{"formula": "LiBiO3", "sg": "R-3c, rhombohedral", "xc": "PBE", "volume per atom [Å³/atom]": 12.4}
{"formula": "TaWSe2S2", "sg": "P-6m2, hexagonal", "case": "(2,2) superlattice", "xc": "r²SCAN+rVV10", "volume per atom [Å³/atom]": 20.1}
{"formula": "MoWGe2Si2", "sg": "Cmm2, orthorhombic", "case": "(2,2) superlattice", "xc": "PBEsol", "volume per atom [Å³/atom]": 14.4}
{"formula": "MgZnSe2", "sg": "Pmc2_1, orthorhombic", "case": "(1,1) superlattice", "xc": "BLYP+D3", "volume per atom [Å³/atom]": 24.8}